Q: What does r2SCAN+SOC give for Cl on the Te site (site 1 of 2) in Sc8SiAs3Te4 in R-3m (1 in 8)?
A: The electronic DOS in a window of about ±0.4 eV centered on the Fermi energy is 0.433 states/eV per atom.

Q: What does SevenNet-l3i5 (machine-learned potential) give for a neutral Al antisite on the Ni site in NiAl12 in Im-3 (52-atom cell, Ni-rich)?
A: The formation enthalpy is 1.98 eV.

Q: What does HSE06 give for the (100) surface of In4AlP4As in I-4m2 (8.3 Å film)?
A: The calculated energy gap is 1.76 eV.

Q: What does LDA give for neutral F in an interstitial position in BSiPN4 in R3 (49-atom cell, from the pure elements) (remark: doubtful: it includes the strain energy of another functional's geometry)?
A: The formation enthalpy is -1.79 eV.

Q: What does r2SCAN+SOC give for the (110) facet of Zr2VN2 in C2/m (8.2 Å film)?
A: The electronic DOS in a window of about ±0.2 eV centered on the Fermi energy is 0.595 states/eV per atom.

Q: What does PBEsol give for Ca3MgAg2 in P4/mmm?
A: The bulk modulus B is 34 GPa.

Q: What does HSE06 give for ZrNiSi in I4/mmm (remark: doubtful: it includes the strain energy of another functional's geometry)?
A: The E_form is -0.89 eV atom⁻¹.

Q: What does SevenNet-0 (machine-learned potential) give for La4AlInO in I4mm?
A: The Hill shear modulus is 10.21 GPa, the Hill Young's modulus E_H is 28.78 GPa, the frequency of the highest optical mode at Γ in the computed cell is 214.7 1/cm, the mixing enthalpy with respect to I4/mmm La4Al2O and I4/mmm La4In2O is -10.84 meV/atom, the ν_H is 0.409 and the speed of sound (longitudinal, polycrystalline) is 3.416 km/s.

Task: estimate the HSE06 result for Cd on the Al site in Nb6WAl in Pm-3 (1 in 4).
Answer: ΔE_sub 1.65 eV

Task: estimate the HSE12s result for the (110) facet of CoTe2 in C2/m (10.0 Å film).
Answer: electronic DOS in a window of about ±0.2 eV centered on the Fermi energy 0.239 states/eV per atom

Q: What does r2SCAN+SOC give for the (10-11) facet of PtAg in R-3m (9.6 Å film) (remark: doubtful: it includes the strain energy of another functional's geometry)?
A: The surface energy γ is 1.38 J m⁻².

Task: estimate the mTASK result for Hg on the Ga site in In3GaTe4 in Cmmm (1 in 4).
Answer: electronic DOS in a window of about ±0.4 eV centered on the Fermi energy 0.365 states/eV per atom

Q: What does r2SCAN+rVV10 give for Ge4TeSe3 in Pm-3m?
A: The density is 5.928 g/cc, the mean distance to the closest neighbouring atom is 2.841 angstrom, the cell parameter a is 5.682 angstrom, the average bond length from Te to its 6 closest atoms is 2.841 angstrom and the average bond length from Se to its 6 closest atoms is 2.841 angstrom.

Q: What does HSE06 give for B on the Si site (site 2 of 3) in Hf2WSi3C6 in P3m1 (1 in 9)?
A: The electronic DOS in a window of about ±0.4 eV centered on the Fermi energy is 0.113 states/eV per atom.

Q: What does SG4 give for Ti2NbCo4Ge4 in Immm?
A: The electronic DOS in a window of about ±0.4 eV centered on the Fermi energy is 0.759 states/eV per atom.

Q: What does PBEsol give for the (11-20) facet of KBiSeTe in R3m (10.9 Å film)?
A: The ionization potential is 4.41 eV.